First-principles data

| Formula | Space group | Method | Remark | E$_{form}$ [eV atom⁻¹] |
|---|---|---|---|---|
| Ra$_2$SrBr$_6$ | P$\bar{6}$2m, No. 189 | DFT (r2SCAN) | - | -2.60 |
| LaIr5Al2 | I4/mmm | hybrid DFT (HSE06) | - | -0.66 |
| Zr$_2$HfC$_2$N | P$\bar{3}$m1, No. 164 | OFR2 | - | -1.44 |
| hexagonal antiperovskite Ba3NSb | P63/mmc | optPBE-vdW | - | -1.00 |
| Ni3Cu2Ge | Cmmm | MACE-MPA-0 (machine-learned potential) | - | -0.13 |
| C$_3$FN | P2$_1$/m, No. 11 | DFT-LDA | doubtful: it includes the strain energy of another functional's geometry | 0.50 |
| MgTaIr$_2$ | P4/mmm, No. 123 | TPSS | - | -0.52 |
| K$_3$PSe$_3$S | Cm, No. 8 | DFT (PBEsol) | - | -0.86 |
| Cd$_2$HgZn$_2$S$_5$ | R3m, No. 160 | MACE-MPA-0 (machine-learned potential) | - | -0.58 |
| Mo$_4$GaGeC$_2$ | P$\bar{6}$m2, No. 187 | DFT-LDA | doubtful: it includes the strain energy of another functional's geometry | -0.17 |
| YGa2Si2 | P-3m1 | r2SCAN+rVV10 | - | -0.36 |
| Pb2Sn2Se3Te | Cm | vdW-DF2 | - | -0.52 |
| CsLi2P | R-3m | AM05 | - | -0.49 |
| Cu$_2$Tl$_2$STe$_3$ | C2, No. 5 | optB88-vdW | - | -0.16 |
| YbLu3Co8 | P-4m2 | optB88-vdW | doubtful: it includes the strain energy of another functional's geometry | -0.29 |
| In6GaAlP8 | R3m | SG4 | doubtful: it includes the strain energy of another functional's geometry | -0.20 |